PET-OMat-S (machine-learned potential) run on Be1 P1 in C2/m finished: mean atomic volume = 12.3 Å³ per atom